Q: What does r²SCAN give for orthorhombic In1 Na5 O4 in No. 59?
A: The calculated smallest direct gap is 2.35 eV.

Task: estimate the HSE result for monoclinic ordered Sn0.5Ge0.5O2 in No. 14.
Answer: calculated smallest direct gap 3.13 eV

Q: What does r2SCAN+rVV10 give for half-Heusler LaPdBi?
A: The calculated smallest direct gap is 0.70 eV.

Q: What does HSE06+D3 give for monoclinic Hf1 N4 Ti1 Zn2 in No. 8?
A: The calculated smallest direct gap is 2.69 eV and the density ρ is 7.76 g/cc.